Q: What does r²SCAN give for a random alloy of NbNi0.25Cr0.75P in Pnma?
A: The formation energy is -0.79 eV per atom.

Task: estimate the r²SCAN result for a random alloy of CaSn0.25Zr0.75O3 in Pnma.
Answer: formation energy -3.32 eV per atom

Q: What does r²SCAN give for a statistically disordered mixed crystal of Ca$_{3}$Ge$_{0.762}$Sn$_{0.238}$O in Pm$\bar{3}$m, No. 221?
A: The formation energy is -1.75 eV per atom.

Q: What does r²SCAN give for NiTaP in Pnma, No. 62?
A: The formation energy is -0.81 eV per atom.